First-principles data

Formula  Case  Method  Remark  Result
amorphous HfO2 with 6.7 OH per nm²  reaction O-H* + MoOF4 → O-MoF4(OH)*, 1.19 nm² cell, gas at 10 Pa  transition-state theory on optB88-vdW//r2SCAN+rVV10  r2SCAN+rVV10 missed its lab check on sticking probabilities; a higher saddle may lie on the way; includes a rearrangement of the surface; one patch of a glass that a learned potential made; other bonds change too; the adsorbed molecule has a nearly broken bond; the saddle may be that of another motion; with estimated vibrations  log10 of the rate constant of the reaction from the adsorbed state in s⁻¹ (250 °C) 0.5
amorphous Si3N4 with 4.3 NH2 and 4.3 NH per nm²  reaction RuO4 → RuO4* (in which the surface's Si-N bond parts) at a full inhibitor layer of 2,2,6,6-tetramethyl-3,5-heptanedione (enol) (bound by Hthd + NH2* → C11H19O2* + NH3; 1.7 per nm²), 1.16 nm² cell, gas at 10 Pa  transition-state theory on optB88-vdW//r2SCAN+rVV10  not checked against measurements; a structure isn't fully relaxed; from a constrained structure, not a true saddle; its edge-sharing tetrahedra may be unusually reactive; its electronic state is in doubt; one patch of a glass that a learned potential made; other bonds change too; the slab has a lower form; with estimated vibrations  log10 of the rate constant of the reaction from the adsorbed state in s⁻¹ (250 °C) -25.4
bare tungsten(110)  reaction Mo(C6H6)2 → C12H11Mo* + H* (by C-H scission) at a full inhibitor layer of acetylacetone (enol) (bound by Hacac → C5H7O2* + ½ H2; 2.7 per nm²), 1.48 nm² periodic slab, gas held at 10 Pa  transition-state theory on optB88-vdW//r2SCAN+rVV10  not checked against measurements; from a constrained structure, not a true saddle; the top may be a constrained point on the way into the layer; with estimated vibrations  log10 of the rate constant of the reaction from the adsorbed state in s⁻¹ (250 °C) -19.7
bare TiN(100)  reaction [C2H6N]* + Ru(PhEt)(Et-chd) → [C2H6N]Ru(PhEt)* + Et-chd (Ru(PhEt)(Et-chd) = (1-ethyl-1,4-cyclohexadiene)(ethylbenzene)ruthenium) at a full inhibitor layer of bis(dimethylamino)dimethylsilane (bound by SiMe2(NMe2)2 → SiC4H12N* + C2H6N*; 1.1 per nm²), 1.78 nm² cell, gas at 10 Pa  transition-state theory on rev-vdW-DF2//r2SCAN+rVV10  not checked against measurements; from a constrained structure, not a true saddle; its electronic state is in doubt; with estimated vibrations  log10 of the rate constant of the reaction from the adsorbed state in s⁻¹ (250 °C) -16.0
bare molybdenum(110)  reaction [C4H9S]* + Mo(C6H6)2 → [C4H9S]Mo(C6H6)* + C6H6 at a full inhibitor layer of butanethiol (bound by BuSH → C4H9S* + ½ H2; 5.9 per nm²), less one molecule per cell,, 1.54 nm² periodic slab, gas held at 10 Pa  transition-state theory on rev-vdW-DF2//r2SCAN+rVV10  not checked against measurements; from a constrained structure, not a true saddle; its electronic state is in doubt; with estimated vibrations  log10 of the rate constant of the reaction from the adsorbed state in s⁻¹ (250 °C) -39.4
bare Ru(0001)  reaction SiMe3(NHSiMe3) → Si2C5H16N* + CH3* (SiMe3(NHSiMe3) = hexamethyldisilazane), 1.01 nm² cell, gas at 10 Pa  transition-state theory on optB88-vdW//r2SCAN+rVV10  r2SCAN+rVV10 missed its lab check on sticking probabilities; with estimated vibrations  log10 of the rate constant of the reaction from the adsorbed state in s⁻¹ (250 °C) 3.8
hydroxylated SiO2(101) in the α-cristobalite phase with 4.9 single (Q³) silanol sites per nm²  reaction O-[C3H9Si]* + Ru(EtCp)2 → O-Ru(EtCp)* + [C3H9Si]EtCp (Ru(EtCp)2 = bis(ethylcyclopentadienyl)ruthenium) at a full inhibitor layer of (dimethylamino)trimethylsilane (bound by SiMe3(NMe2) + H* → SiC3H9* + C2H7N; 2.5 per nm²), less one molecule per cell,, 1.63 nm² periodic slab, gas held at 10 Pa  transition-state theory on ωB97M-V//r2SCAN+rVV10  not checked against measurements; a higher saddle may lie on the way; from a constrained structure, not a true saddle; with estimated vibrations  log10 of the rate constant of the reaction from the adsorbed state in s⁻¹ (250 °C) -26.5
non-crystalline Ta2O5 with 4.7 surface OH groups per square nanometer  reaction O-H* + Ru(EtCp)2 → O-Ru(EtCp)* + EtCpH (Ru(EtCp)2 = bis(ethylcyclopentadienyl)ruthenium) at a full inhibitor layer of butylphosphonic acid (bound by BuPO3H2 + OH* → PC4H10O3* + H2O; 4.7 per nm²), less one molecule per cell,, 1.27 nm² periodic slab, gas held at 10 Pa  transition-state theory on ωB97M-V//r2SCAN+rVV10  not checked against measurements; from a constrained structure, not a true saddle; one patch of a glass that a learned potential made; the reference layer relaxed to a lower form; the slab has a lower form; with estimated vibrations  log10 of the rate constant of the reaction from the adsorbed state in s⁻¹ (250 °C) -16.3
bare cobalt(0001)  reaction MoO2Cl2 → MoO2Cl* + Cl* at a full inhibitor layer of acetylacetone (enol) (bound by Hacac → C5H7O2* + ½ H2; 2.7 per nm²), 1.47 nm² periodic slab, gas held at 10 Pa  transition-state theory on optB88-vdW//r2SCAN+rVV10  not checked against measurements; from a constrained structure, not a true saddle; the adsorbed precursor is ionized, so this holds only at about one per cell; the top may be a constrained point on the way into the layer; with estimated vibrations  log10 of the rate constant of the reaction from the adsorbed state in s⁻¹ (400 °C) 8.2
amorphous Al2O3 with 7.2 OH per nm²  reaction MoCl5 → MoCl4* + Cl* at a full inhibitor layer of benzotriazole (bound by benzotriazole + OH* → C6H4N3* + H2O; 3.6 per nm²), 1.11 nm² cell, gas at 10 Pa  transition-state theory on optB88-vdW//r2SCAN+rVV10  not checked against measurements; a structure isn't fully relaxed; from a constrained structure, not a true saddle; one patch of a glass that a learned potential made; the slab has a lower form; the top may be a constrained point on the way into the layer; with estimated vibrations  log10 of the rate constant of the reaction from the adsorbed state in s⁻¹ (400 °C) -17.1
non-crystalline TiO2 with 4.1 surface OH groups per square nanometer  reaction [C6H6N]* + TiCl4 → Cl* + [C6H6N]TiCl3 at a full inhibitor layer of aniline (bound by aniline + OH* → C6H6N* + H2O; 2.7 per nm²), less one molecule per cell,, 1.46 nm² periodic slab, gas held at 10 Pa  transition-state theory on optB88-vdW//r2SCAN+rVV10  not checked against measurements; from a constrained structure, not a true saddle; one patch of a glass that a learned potential made; the products lie above the transition state; with estimated vibrations  log10 of the rate constant of the reaction from the adsorbed state in s⁻¹ (250 °C) 2.1
a-WO3 surface (4.1 OH nm⁻²) representing the native oxide of tungsten  reaction BuPO3H2 → O2P(OH)Bu* + H* (by O-H scission; BuPO3H2 = butylphosphonic acid), 1.46 nm² periodic slab, gas held at 10 Pa  transition-state theory on ωB97M-V//r2SCAN+rVV10  r2SCAN+rVV10 missed its lab check on sticking probabilities; a lower path may exist; one patch of a glass that a learned potential made; with estimated vibrations  log10 of the rate constant of the reaction from the adsorbed state in s⁻¹ (250 °C) 6.8